Within B1WC, RaAuSeF [P4/nmm] (-1.5% biaxial strain in the (110) plane) is found to have a theoretical band gap of 1.10 eV.